elementary step CH3NCH* + * → CH3N* + CH* on Co(0001)
functional: harmonic transition-state theory on RPBE//rev-vdW-DF2
remark: the barrier may be too low, as DFT didn't follow the whole path
log10 of the forward rate coefficient in s⁻¹ at 200 °C: 2.6
log10 of the forward rate coefficient in s⁻¹ at 300 °C: 4.5
log10 of the forward rate coefficient in s⁻¹ at 400 °C: 5.8
log10(k_rev/s⁻¹) at 300 °C, per site at unit coverages: 1.6

the reaction CH3CH* → CH3* + CH* on Si-terminated Mo3Si(110)
functional: harmonic transition-state theory on rev-vdW-DF2
remark: this method missed its lab check on barriers
log10 of the forward rate coefficient in s⁻¹ at 200 °C: -0.7
log10 of the forward rate coefficient in s⁻¹ at 300 °C: 1.7
log10 of the forward rate coefficient in s⁻¹ at 400 °C: 3.3
log10(k_rev/s⁻¹) at 300 °C, per site at unit coverages: -0.2

decomposition of chemisorbed or physisorbed CHNC(CH3)NC to surface-bound CNC(CH3)NC and H on Co/Si-terminated CoSi(100)
functional: harmonic transition-state theory on r2SCAN+rVV10//rev-vdW-DF2
remark: the same calculation in rev-vdW-DF2 missed its lab check on barriers; the slab's lower magnetic state isn't used
log10 of the forward rate coefficient in s⁻¹ at 200 °C: 6.6
log10 of the forward rate coefficient in s⁻¹ at 300 °C: 7.9
log10 of the forward rate coefficient in s⁻¹ at 400 °C: 8.8
log10(k_rev/s⁻¹) at 300 °C, per site at unit coverages: 9.1

decomposition of chemisorbed or physisorbed CH3N to surface-bound CH3 and N on Al/Ni-terminated NiAl(110)
functional: harmonic transition-state theory on rev-vdW-DF2
remark: this method missed its lab check on barriers
log10 of the forward rate coefficient in s⁻¹ at 200 °C: -6.4
log10 of the forward rate coefficient in s⁻¹ at 300 °C: -2.9
log10 of the forward rate coefficient in s⁻¹ at 400 °C: -0.4
log10(k_rev/s⁻¹) at 300 °C, per site at unit coverages: 1.8